We ran r2SCAN meta-GGA on MnPd₅Au₆ (#65) and found that its magnetic moment per atom is 0.41 Bohr magnetons per atom.
When Fe7Pt (Im-3m) is calculated with r2SCAN meta-GGA, the magnetic moment per atom is 2.47 Bohr magnetons per atom.
We ran r²SCAN+rVV10 on Tl2BiPuSe4 (P2/m) and found that its magnetic moment per atom is 0.00 Bohr magnetons per atom.
When Ba₄YbMn₃O₁₂ (#166) is calculated with r²SCAN+U, the magnetic moment per atom is 0.05 Bohr magnetons per atom.
When K₃CuMg₂Cl₉ (#12) is calculated with r2SCAN meta-GGA, the magnetic moment per atom is 0.00 Bohr magnetons per atom.
When Ni (#194) is calculated with r2SCAN meta-GGA, the magnetic moment per atom is 0.73 Bohr magnetons per atom. Experiment gives Ni (Fm-3m) a saturation moment per atom of 0.6 μB (bulk).
When Ni₂MnFe₃(PO₄)₆ (#146) is calculated with r²SCAN+U, the magnetic moment per atom is 0.59 Bohr magnetons per atom.
We ran r2SCAN meta-GGA on Ni₁₄GaSn (#123) and found that its magnetic moment per atom is 0.51 Bohr magnetons per atom.
When Cu(NO₃)₂ (#31) is calculated with r2SCAN meta-GGA, the magnetic moment per atom is 0.00 Bohr magnetons per atom.
When Ca₂TiPd₃Sb₄ (#115) is calculated with r2SCAN meta-GGA, the magnetic moment per atom is 0.00 Bohr magnetons per atom.
We ran r2SCAN meta-GGA on Th2S3 (Pnma) and found that its magnetic moment per atom is 0.06 Bohr magnetons per atom.
We ran r2SCAN meta-GGA on Sc5CoNi2In2 (P4/mbm) and found that its magnetic moment per atom is 0.00 Bohr magnetons per atom.
When ScGa (Cmcm) is calculated with r2SCAN meta-GGA, the magnetic moment per atom is 0.10 Bohr magnetons per atom.
We ran r²SCAN+U on AgCo(SeO₃)₂ (#33) and found that its magnetic moment per atom is 0.00 Bohr magnetons per atom.
When RbTl₂UCl₈ (#10) is calculated with r²SCAN+rVV10, the magnetic moment per atom is 0.08 Bohr magnetons per atom.
When Sr₂LaRh₄Sb₃ (#115) is calculated with r2SCAN meta-GGA, the magnetic moment per atom is 0.05 Bohr magnetons per atom.
We ran r2SCAN meta-GGA on Ti₆VIn (#166) and found that its magnetic moment per atom is 0.58 Bohr magnetons per atom.
When CaCuAs₂O₇ (#14) is calculated with r²SCAN+U, the magnetic moment per atom is 0.00 Bohr magnetons per atom.
When Na₃Mg₂TcO₆ (#12) is calculated with r2SCAN meta-GGA, the magnetic moment per atom is 0.17 Bohr magnetons per atom.
When Cs₄KCd₃F₁₂ (#229) is calculated with r2SCAN meta-GGA, the magnetic moment per atom is 0.05 Bohr magnetons per atom.
When Hf₆MnIr₅ (#71) is calculated with r2SCAN meta-GGA, the magnetic moment per atom is 0.00 Bohr magnetons per atom.
We ran r2SCAN meta-GGA on Rb2PdAuO4 (Amm2) and found that its magnetic moment per atom is 0.12 Bohr magnetons per atom.
We ran r²SCAN+U on CeUO₄ (#166) and found that its magnetic moment per atom is 0.00 Bohr magnetons per atom.
When Ag3CrBr2F6 (P-1) is calculated with r²SCAN+U, the magnetic moment per atom is 0.00 Bohr magnetons per atom.